r²SCAN run on a-SiO₂/(Pb,Zr)Ox/a-HfO₂ (Pb:Zr = 50:50 in the interlayer) (remark: a learned potential made the glass) finished: ΔVth = -0.536 V, increase in stack thickness = 2.88 angstrom, formation energy per cation from the crystalline oxide = -0.099 eV
r²SCAN run on amorphous SiO2/HfO2 with an oxide layer of 75% Sc and 25% Ti (remark: a learned potential made the glass) finished: ΔVth = -0.134 V, increase in stack thickness = 2.21 angstrom, formation energy per cation from the crystalline oxide = 0.218 eV
r²SCAN run on a-SiO₂/(Dy,Sr)Ox/a-HfO₂ (Dy:Sr = 50:50 in the interlayer) (remark: a learned potential made the glass) finished: ΔVth = -0.905 V, increase in stack thickness = 2.52 angstrom, formation energy per cation from the crystalline oxide = -0.606 eV
r²SCAN run on a-SiO₂/(In,Zr)Ox/a-HfO₂ (In:Zr = 75:25 in the interlayer) (remark: a learned potential made the glass) finished: ΔVth = -0.150 V, increase in stack thickness = 2.44 angstrom, formation energy per cation from the crystalline oxide = 0.423 eV